diffusion of the O vacancy along the (01-12) twin boundary in corundum Al2O3, charge 0 by hybrid DFT (HSE06) (remark: the same calculation in r2SCAN missed its lab check; not relaxed in its magnetic state) -> migration barrier E_m, [01-1-1] direction 3.54 eV, minimum migration barrier over directions, relative to the bulk value -1.22 eV, migration barrier in the easiest direction minus the bulk's, plus the segregation energy -1.35 eV
Si vacancy with added 4 H near the interface of SiO2 on the polar faces of 4H-SiC, d = 0.7 Å into 4H-SiC, interface 1: SiO2/Si-face 4H-SiC(0001) by hybrid DFT (HSE06) (remark: one site in one model; not checked against measurements) -> binding energy (positive if bound) relative to 4 free H atoms (Fermi level at the CBM of 4H-SiC) 13.51 eV
diamond (carbon), beryllium-boron pair (Be_{C}–B_{C}), charge 0, spin 1/2, about Cs symmetry, nucleus: C with 3 C at 1.49 to 1.54 Å and 1 Be at 1.60 Å, 2.76 Å from the atom with the most spin, mean of 2 alike by DD-PBE0 on HSE06 geometries (remark: probably depends on the cell's size) -> isotropic ¹³C hyperfine coupling constant 7.89 MHz, ¹³C anisotropic hyperfine parameter b (A∥ = a + 2b) 7.23 MHz, atomic spin population (Voronoi partitioning) 0.052 electrons
a-HfO2 on a-InGaZn4O7, O atom (bonded to 3 Zn at 1.98 to 2.08 Å and 1 In at 2.15 Å; 2.9 Å from the defect's centre; 5.7 Å into the amorphous InGaZn4O7 from the interface) at an O vacancy (charge 0; 5.5 Å into the amorphous InGaZn4O7 from the interface) in a stack by r2SCAN ΔSCF on HSE06 geometries (remark: atoms' shifts narrowly missed their lab check; one small model of the interface) -> XPS binding-energy shift of O 1s from the same atom's defect-free value -0.04 eV
α-cristobalite SiO2(101) with 4.9 single silanols per nm², reaction O-Si(SiCl3)Cl(OH)* + H2O → O-Si(SiCl3)(OH)2* + HCl (co-reactant's ligand exchange; following O-H* + Si2Cl6 → O-Si(SiCl3)Cl2* + HCl and then O-Si(SiCl3)Cl2* + H2O → O-Si(SiCl3)Cl(OH)* + HCl; the grafted Si is bonded to one O of the surface; SiCl3 = trichlorosilyl), 1.63 nm² cell by r2SCAN+rVV10 -> net charge on the reacting Cl atom from Hirshfeld population analysis of the transition state -0.32 e, E_HOMO − E_vac of the slab after the reaction step with any gaseous product removed -7.77 eV, lowest unoccupied orbital energy of the slab on the vacuum scale after the step, once any gaseous product has left -1.86 eV, reaction-induced change in the cell's outward surface dipole, with any gaseous byproduct removed, relative to the surface before the step -0.19 e Å
Mn diffusion along the coherent interface of Cu(111) with two sheets of h-BN, matched at 1:1 surface cells, rotated by 0°, BN strained by 0.7% and 0.7% by rev-vdW-DF2 (remark: the same calculation in r2SCAN missed its lab check; an idealized interface) -> Mn_Cu–V_Cu pair migration barrier along [-101] 0.66 eV, Mn_Cu–V_Cu pair migration barrier along [1-21] 0.66 eV, Mn interstitial(cy) migration barrier along [-101] 0.45 eV, Mn interstitial(cy) migration barrier along [1-21] 0.45 eV
monoclinic HfO2 in P21/c, N on O's site next to Ta on Hf's site, on the O site with 4 Hf neighbours at a mean 2.20 Å, net spin 1 μB at charge +1 and 0 μB at charge 0, in a metastable form at charge +1 by hybrid DFT (HSE06) (remark: one charge is never the lowest (negative U)) -> E(1+/0) - E_VBM 1.21 eV, E_CBM - E(1+/0) 4.51 eV
an extra Ag atom in amorphous Si3N4, mean over cells' lowest sites by DD-PBE0 on r2SCAN geometries (remark: not checked against measurements; a learned potential made the glass; the guest binds to a flaw of the glass in some cells; charge or spin leaves the guest in some cells) -> E(2+/1+) - E_VBM 0.37 eV